bare Cu(111) surface, (2,4-dimethylpentadienyl)(ethylcyclopentadienyl)ruthenium adsorbed on a full inhibitor layer of acetylacetone (enol) (bound by Hacac → C5H7O2* + ½ H2; 2.7 per nm²), less one molecule per cell,, 1.48 nm² supercell / r²SCAN+rVV10 (remark: not checked against measurements) / adsorption energy of the intact molecule, negative when bound -1.15 eV